First-principles data

At the PBEsol level, Co3Pt2Cu3 in P4mm (-3% biaxial strain parallel to (001), zero out-of-plane strain) shows a net magnetization of 0.68 μ_B/atom.